- PtPdGeSi in #11, -1% equibiaxial strain in (001): PBE longest distance from Ge to its first shell of neighbours 2.928 Å, strain normal to the (001) plane 1.190 %
- Pb<sub>2</sub>GeSiO<sub>8</sub> in #35, +1.5% equibiaxial strain in (010): PBEsol longest distance from Ge to its first shell of neighbours 2.019 Å, strain normal to the (010) plane -0.578 %
- Ge<sub>3</sub>Si<sub>3</sub>N<sub>8</sub> in #5, uniaxially strained by +1.6% along [001]: PBEsol longest distance from Ge to its first shell of neighbours 1.868 Å, mean transverse strain -0.578 %
- ZrTiSiGe in #25, uniaxially strained by +1.5% along [100]: PBEsol longest distance from Ge to its first shell of neighbours 2.986 Å, mean transverse strain -0.497 %
- SnGe<sub>4</sub>SeTe<sub>4</sub> in #8, -3% equibiaxial strain in (100): r2SCAN+rVV10 longest distance from Ge to its first shell of neighbours 3.245 Å, strain normal to the (100) plane 5.438 %
- Ir<sub>2</sub>Ni<sub>2</sub>SiGe<sub>3</sub> in #6, +2% equibiaxial strain in (001): PBEsol longest distance from Ge to its first shell of neighbours 2.897 Å, strain normal to the (001) plane -2.094 %
- GeSi<sub>3</sub> in #42, -2% equibiaxial strain in (100): PBE longest distance from Ge to its first shell of neighbours 2.427 Å, strain normal to the (100) plane 1.040 %
- Ge2N2O in Cc, -0.5% uniaxial strain along [010]: PBEsol longest distance from Ge to its first shell of neighbours 1.859 Å